## hexagonal Ca5Ir19Si12 (P-62m, #189)
r2SCAN results
mean Ca Bader volume: 12.0 Å^3
mean Ir Bader volume: 20.6 Å^3
mean Si Bader volume: 9.0 Å^3